First-principles data

r²SCAN predicts that tetragonal Sc₂PtAu (#123) has an interband ε2 (3 eV) of 4.1 and an interband ε2 (5 eV) of 13.

r²SCAN gives Ba4Au3Ge (Pmm2) an interband ε2 (3 eV) of 6.2 and an interband ε2 (5 eV) of 6.4.

r²SCAN predicts that orthorhombic HfVMo (#74) has an interband ε2 (0.5 eV) of 81, an interband ε2 (0.75 eV) of 59, an interband ε2 (1 eV) of 42, an interband ε2 (1.25 eV) of 36, an interband ε2 (1.5 eV) of 38 and an interband ε2 (2 eV) of 37.

r²SCAN predicts that Ca3PdPt8 (R-3m) has an interband ε2 (0.5 eV) of 80, an interband ε2 (0.75 eV) of 48, an interband ε2 (1 eV) of 47, an interband ε2 (1.25 eV) of 36, an interband ε2 (1.5 eV) of 37 and an interband ε2 (2 eV) of 21.

r²SCAN predicts that monoclinic SrCu₃P₂ (#12) has an interband ε2 (0.5 eV) of 20, an interband ε2 (0.75 eV) of 14, an interband ε2 (1 eV) of 14, an interband ε2 (1.25 eV) of 12, an interband ε2 (1.5 eV) of 13 and an interband ε2 (2 eV) of 12.

r²SCAN gives tetragonal CaSc (#129) an interband ε2 (0.5 eV) of 45, an interband ε2 (0.75 eV) of 43, an interband ε2 (1 eV) of 35, an interband ε2 (1.25 eV) of 29, an interband ε2 (1.5 eV) of 21 and an interband ε2 (2 eV) of 10.

r²SCAN predicts that orthorhombic Ti₃MoPd₂ (#65) has an interband ε2 (0.5 eV) of 75, an interband ε2 (0.75 eV) of 43, an interband ε2 (1 eV) of 33, an interband ε2 (1.25 eV) of 31, an interband ε2 (1.5 eV) of 30 and an interband ε2 (2 eV) of 27.

r²SCAN gives hexagonal YbB₂ (#191) an interband ε2 (0.5 eV) of 49, an interband ε2 (0.75 eV) of 35, an interband ε2 (1 eV) of 27, an interband ε2 (1.25 eV) of 19, an interband ε2 (1.5 eV) of 15 and an interband ε2 (2 eV) of 8.0.

r²SCAN predicts that rhombohedral MgPd₄Sn₂ (#166) has an interband ε2 (3 eV) of 5.8 and an interband ε2 (5 eV) of 6.1.

r²SCAN predicts that tetragonal VNi₉Ga₂ (#123) has an interband ε2 (3 eV) of 13 and an interband ε2 (5 eV) of 6.5.

r²SCAN gives MgNi4B4 (P42/n) an interband ε2 (3 eV) of 9.6 and an interband ε2 (5 eV) of 7.7.

r²SCAN predicts that Hf3MnRh2 (P4/mmm) has an interband ε2 (3 eV) of 17 and an interband ε2 (5 eV) of 13.